{"formula": "PtAs₂", "sg": "P-3m1, trigonal", "case": "neutral As on the Pt site, As-rich case, periodic cell with 27 atoms", "xc": "DFT-PBE", "remark": "doubtful: it includes the strain energy of another functional's geometry", "defect formation enthalpy ΔH_f [eV]": 0.60}
{"formula": "Si₃Ge", "sg": "P-4m2, tetragonal", "case": "neutral interstitial Cu, Si-rich case, periodic cell with 32 atoms", "xc": "DFT-PBE", "defect formation enthalpy ΔH_f [eV]": 1.59}
{"formula": "Mg₂Cd₃Hg₃Se₈", "sg": "P222, orthorhombic", "case": "neutral Se interstitial, 32 atoms per supercell, pure elements as reference", "xc": "PET-OMat-S (machine-learned potential)", "defect formation enthalpy ΔH_f [eV]": 1.21}
{"formula": "ZrTa₂C₃", "sg": "P-3m1, trigonal", "case": "neutral Zr-site vacancy, 24 atoms per supercell, pure elements as reference", "xc": "DFT-PBE", "remark": "doubtful: it includes the strain energy of another functional's geometry", "defect formation enthalpy ΔH_f [eV]": 5.74}